DFT results

VTi2SiC4 in P3m1 (-1.5% uniaxial strain along [11-20]) was studied in PBEsol, where its volume equals 12 Å³ per atom.